According to DFT (PBEsol), VFeB (P-62m) has a ρ_calc of 7.064 g/cm3, an avg. NN distance rNN of 2.147 Å, a lattice parameter a of 5.698 Å, a unit-cell parameter c of 2.950 Å and an avg. NN distance at the V site (11 neighbors) of 2.398 Å.
At the DFT (PBEsol) level, rutile-type FeF2 shows a ρ_calc of 4.342 g/cm3, an avg. NN distance rNN of 1.984 Å, a lattice parameter a of 4.649 Å, a unit-cell parameter c of 3.321 Å and an avg. NN distance at the Fe site (6 neighbors) of 2.069 Å. In experiments on it, the density is 4.28 g/cm³ (rutile) and a = 4.697, c = 3.309 Å (rutile).
At the rev-vdW-DF2 level, TaSi4C2Ge3 (R3m) shows a ρ_calc of 5.513 g/cm3, an avg. NN distance rNN of 2.161 Å, a lattice parameter a of 3.059 Å, a unit-cell parameter c of 59.66 Å and an average distance from the Ta site to the atoms in its nearest-neighbour shell of 2.362 Å.
At the DFT (PBE) level, ordered SnS0.5Se0.5 (R-3m) shows a ρ_calc of 5.486 g/cm3, an avg. NN distance rNN of 2.957 Å, a lattice parameter a of 4.211 Å, a unit-cell parameter c of 20.60 Å and an avg. NN distance at the Sn site (6 neighbors) of 2.977 Å.
According to PBE+D3(BJ), Bi3As3Te4Se2 (P3m1) has a ρ_calc of 7.572 g/cm3, an avg. NN distance rNN of 2.899 Å, a lattice parameter a of 4.143 Å, a unit-cell parameter c of 22.43 Å and an avg. NN distance at the As site (6 neighbors) of 2.882 Å.
According to DFT (PBE), MgPb2TeO6 (P4/mmm) (P4/mmm order with 33% unlike pairs) has a ρ_calc of 8.167 g/cm3 and an avg. NN distance rNN of 2.091 Å.
At the DFT (PBE) level, CoBC (P-6m2) shows a ρ_calc of 5.819 g/cm3, an avg. NN distance rNN of 1.851 Å, a lattice parameter a of 2.734 Å, a unit-cell parameter c of 3.603 Å and an avg. NN distance at the Co site (18 neighbors) of 2.508 Å.
According to PBE+D3(BJ), ordered ReS1.5Te0.5 (P3m1) has a ρ_calc of 8.914 g/cm3, an avg. NN distance rNN of 2.443 Å, a lattice parameter a of 3.219 Å, a unit-cell parameter c of 12.38 Å and an avg. NN distance at the Re site (6 neighbors) of 2.480 Å.
At the DFT (PBE) level, vacancy-ordered double perovskite K2SnBr6 (Fm-3m) shows a ρ_calc of 3.518 g/cm3, an avg. NN distance rNN of 2.910 Å, a lattice parameter a of 10.85 Å and a minimum nearest-neighbour distance for Sn of 2.645 Å. When it is measured, a = 10.5 Å (J1_1 (K2PtCl6 type), diffraction). When K2SnBr6 (phase not stated) is measured, the density is 3.783 g/cm³.
At the PBE+D3(BJ) level, CdSiN2 (P-6m2) shows a ρ_calc of 4.840 g/cm3, an avg. NN distance rNN of 1.956 Å, a lattice parameter a of 3.388 Å, a unit-cell parameter c of 5.814 Å and an avg. NN distance at the Cd site (3 neighbors) of 1.956 Å.
At the DFT (PBE) level, pyrochlore Y2Hf2O7 (Fd-3m) (-1% uniaxial strain parallel to [110]) shows a ρ_calc of 7.452 g/cm3, an avg. NN distance rNN of 2.122 Å, a minimum first-shell coordination distance d_min of Y of 2.264 Å, a first-shell Y bond distance (max.) of 2.526 Å and an average transverse strain of 0.268 %.
According to DFT (PBE), GeC7 (P-43m) (-1% biaxial strain in the (001) plane) has a ρ_calc of 4.562 g/cm3, an avg. NN distance rNN of 1.646 Å, a minimum first-shell coordination distance d_min of Ge of 1.817 Å, a first-shell Ge bond distance (max.) of 1.817 Å and a relative change in the (001) interplanar spacing of 0.429 %.
According to DFT (PBEsol), InGa5Al2P8 (Cm) has a ρ_calc of 3.819 g/cm3, an avg. NN distance rNN of 2.366 Å, a lattice parameter a of 26.45 Å, a cell parameter along the b axis of 3.876 Å, a unit-cell parameter c of 6.711 Å and a lattice angle β of the conventional cell of 104.7 deg.
At the DFT (PBEsol) level, LiMg14Ga (Amm2) shows a ρ_calc of 1.999 g/cm3, an avg. NN distance rNN of 3.056 Å, a lattice parameter a of 10.04 Å, a cell parameter along the b axis of 6.323 Å, a unit-cell parameter c of 10.91 Å and an avg. NN distance at the Ga site (12 neighbors) of 3.090 Å.
According to PBE+D3(BJ), TiPtS2Se2 (P3m1) has a ρ_calc of 6.436 g/cm3, an avg. NN distance rNN of 2.474 Å, a lattice parameter a of 3.553 Å, a unit-cell parameter c of 10.97 Å and an avg. NN distance at the Ti site (6 neighbors) of 2.460 Å.
According to DFT (PBE), SiC (P-6m2) has a ρ_calc of 3.643 g/cm3, an avg. NN distance rNN of 2.095 Å, a lattice parameter a of 2.867 Å, a unit-cell parameter c of 2.567 Å and a minimum nearest-neighbour distance for Si of 2.095 Å. Experimentally, SiC (phase not stated) has a density of 3211 kg/m³.
At the DFT (PBE) level, In2Pd3Ge (R-3m) shows a ρ_calc of 9.533 g/cm3, an avg. NN distance rNN of 2.662 Å, a lattice parameter a of 5.671 Å, a unit-cell parameter c of 11.66 Å and an avg. NN distance at the In site (16 neighbors) of 3.188 Å.
At the DFT (PBE) level, InVSi2S2 (P4mm) shows a ρ_calc of 4.709 g/cm3, an avg. NN distance rNN of 2.548 Å, a lattice parameter a of 3.479 Å, a unit-cell parameter c of 8.336 Å and an avg. NN distance at the In site (9 neighbors) of 2.922 Å.
According to DFT (PBE), LiNiP (Pnma) has a ρ_calc of 4.269 g/cm3, an avg. NN distance rNN of 2.360 Å, a lattice parameter a of 6.203 Å, a cell parameter along the b axis of 3.737 Å, a unit-cell parameter c of 6.484 Å and an avg. NN distance at the Li site (13 neighbors) of 2.740 Å.
At the DFT (PBEsol) level, Ga3Al3N5Sb (Cm) shows a ρ_calc of 5.018 g/cm3, an avg. NN distance rNN of 1.965 Å, a lattice parameter a of 12.79 Å, a cell parameter along the b axis of 3.215 Å, a unit-cell parameter c of 8.022 Å and a lattice angle β of the conventional cell of 104.8 deg.
At the DFT (LDA) level, NbZrN2 (P-6m2) shows a ρ_calc of 8.115 g/cm3, an avg. NN distance rNN of 2.202 Å, a lattice parameter a of 3.024 Å, a unit-cell parameter c of 5.481 Å and an avg. NN distance at the Nb site (6 neighbors) of 2.185 Å.
At the DFT (PBEsol) level, ScAlO3 (Cm) shows a ρ_calc of 3.828 g/cm3, an avg. NN distance rNN of 1.877 Å, a lattice parameter a of 11.76 Å, a cell parameter along the b axis of 3.087 Å, a unit-cell parameter c of 5.753 Å and a lattice angle β of the conventional cell of 94.53 deg. When ScAlO3 (perovskite, Pnma) is measured, the density is 4.28 g/cm³.
At the DFT (r2SCAN) level, ordered ZnS0.5Se0.5 (P3m1) shows a ρ_calc of 4.753 g/cm3, an avg. NN distance rNN of 2.364 Å, a lattice parameter a of 3.901 Å, a unit-cell parameter c of 6.410 Å and an avg. NN distance at the Zn site (4 neighbors) of 2.395 Å.
At the DFT (PBE) level, Mn2CoPd (P4/mmm) shows a ρ_calc of 8.470 g/cm3, an avg. NN distance rNN of 2.560 Å, a lattice parameter a of 2.969 Å, a unit-cell parameter c of 6.121 Å and an avg. NN distance at the Mn site (13 neighbors) of 2.728 Å.